{"compound": "Sr4Ti3O10 member of the Ruddlesden-Popper homologous series", "system": "coherent (001) epilayer on SrRuO3 substrate, SG I4/mmm", "method": "HSE06 on r2SCAN+rVV10 geometries", "remark": "not checked against measurements", "computed band gap [eV]": 3.39}